EuSi2 (space group I41/amd) / DFT (r2SCAN) / avg. Bader vol. (Eu): 19.3 Å3 / avg. Bader vol. (Si): 21.5 Å3
titanium chromium silicide TiCr₂Si₆ (space group C222) / DFT (r2SCAN) / avg. Bader vol. (Ti): 9.0 Å3 / avg. Bader vol. (Cr): 10.4 Å3 / avg. Bader vol. (Si): 13.7 Å3
MnZr2S4 (space group Cm) / DFT (r2SCAN) / avg. Bader vol. (Mn): 13.0 Å3 / avg. Bader vol. (Zr): 13.1 Å3 / avg. Bader vol. (S): 26.7 Å3
cesium cadmium plutonium telluride CsCdPuTe₃ (space group Cmcm) / r2SCAN+rVV10 / avg. Bader vol. (Cs): 39.6 Å3 / avg. Bader vol. (Cd): 22.6 Å3 / avg. Bader vol. (Pu): 23.2 Å3 / avg. Bader vol. (Te): 47.3 Å3
intermetallic Ca₂AuSn (space group P4/mmm) / DFT (r2SCAN) / avg. Bader vol. (Ca): 14.4 Å3 / avg. Bader vol. (Au): 33.9 Å3 / avg. Bader vol. (Sn): 40.1 Å3
NbCo3B2 (space group P6/mmm) / DFT (r2SCAN) / avg. Bader vol. (Nb): 12.9 Å3 / avg. Bader vol. (Co): 10.2 Å3 / avg. Bader vol. (B): 7.4 Å3
La8NiRh5 (space group I-4) / DFT (r2SCAN) / avg. Bader vol. (La): 23.7 Å3 / avg. Bader vol. (Ni): 25.8 Å3 / avg. Bader vol. (Rh): 29.3 Å3
TiNb2Sn (space group Ama2) / DFT (r2SCAN) / avg. Bader vol. (Ti): 12.1 Å3 / avg. Bader vol. (Nb): 18.7 Å3 / avg. Bader vol. (Sn): 24.2 Å3
MnTa4C2S4 (space group P2/m) / DFT (r2SCAN) / avg. Bader vol. (Mn): 10.9 Å3 / avg. Bader vol. (Ta): 11.7 Å3 / avg. Bader vol. (C): 11.8 Å3 / avg. Bader vol. (S): 21.9 Å3
C₉H₁₀AgNO₃ (space group P2₁) / r2SCAN+rVV10 / avg. Bader vol. (Ag): 23.1 Å3 / avg. Bader vol. (C): 9.1 Å3 / avg. Bader vol. (O): 16.8 Å3 / avg. Bader vol. (N): 12.3 Å3 / avg. Bader vol. (H): 5.2 Å3
Cs2MnSiO4 (space group Cmc21) / r2SCAN+U / avg. Bader vol. (Cs): 34.2 Å3 / avg. Bader vol. (Mn): 12.4 Å3 / avg. Bader vol. (Si): 2.9 Å3 / avg. Bader vol. (O): 17.6 Å3
intermetallic SrYGa₃ (space group Cmcm) / DFT (r2SCAN) / avg. Bader vol. (Sr): 22.7 Å3 / avg. Bader vol. (Y): 17.8 Å3 / avg. Bader vol. (Ga): 27.7 Å3
PbAtBr2 (space group C2/m) / r2SCAN+rVV10 / avg. Bader vol. (Pb): 25.1 Å3 / avg. Bader vol. (At): 49.6 Å3 / avg. Bader vol. (Br): 38.2 Å3
barium lanthanum nickel arsenide BaLaNi₂As₂ (space group P3̄m1) / DFT (r2SCAN) / avg. Bader vol. (Ba): 26.6 Å3 / avg. Bader vol. (La): 21.4 Å3 / avg. Bader vol. (Ni): 17.2 Å3 / avg. Bader vol. (As): 25.5 Å3
cesium calcium sulfide Cs₆CaS₄ (space group P6₃mc) / r2SCAN+rVV10 / avg. Bader vol. (Cs): 39.0 Å3 / avg. Bader vol. (Ca): 14.8 Å3 / avg. Bader vol. (S): 41.3 Å3
intermetallic Ag₅Au₂ (space group C2/c) / DFT (r2SCAN) / avg. Bader vol. (Ag): 16.5 Å3 / avg. Bader vol. (Au): 19.5 Å3
intermetallic MgNb₅Rh₆ (space group P2/m) / DFT (r2SCAN) / avg. Bader vol. (Mg): 5.0 Å3 / avg. Bader vol. (Nb): 13.7 Å3 / avg. Bader vol. (Rh): 19.0 Å3
sodium lead plutonium selenide Na₂PbPuSe₄ (space group P2/m) / r2SCAN+rVV10 / avg. Bader vol. (Na): 9.9 Å3 / avg. Bader vol. (Pb): 24.9 Å3 / avg. Bader vol. (Pu): 20.4 Å3 / avg. Bader vol. (Se): 37.0 Å3
nickel silicide Ni₂₅Si₉ (space group P3̄) / DFT (r2SCAN) / avg. Bader vol. (Ni): 10.8 Å3 / avg. Bader vol. (Si): 10.2 Å3
intermetallic VRhPt₁₄ (space group P4/mmm) / DFT (r2SCAN) / avg. Bader vol. (V): 9.0 Å3 / avg. Bader vol. (Rh): 13.2 Å3 / avg. Bader vol. (Pt): 15.6 Å3
intermetallic Nb₂Ni₂Rh (space group P4/mbm) / DFT (r2SCAN) / avg. Bader vol. (Nb): 13.0 Å3 / avg. Bader vol. (Ni): 13.2 Å3 / avg. Bader vol. (Rh): 18.3 Å3
zirconium sulfide Zr₂S (space group Pnma) / DFT (r2SCAN) / avg. Bader vol. (Zr): 17.6 Å3 / avg. Bader vol. (S): 20.6 Å3
calcium silver fluoride Ca₃Ag₅F₁₂ (space group P6̄2m) / DFT (r2SCAN) / avg. Bader vol. (Ag): 17.8 Å3 / avg. Bader vol. (Ca): 11.4 Å3 / avg. Bader vol. (F): 13.3 Å3
intermetallic ZrNbMo₁₄ (space group Cmmm) / DFT (r2SCAN) / avg. Bader vol. (Zr): 13.0 Å3 / avg. Bader vol. (Nb): 14.8 Å3 / avg. Bader vol. (Mo): 16.4 Å3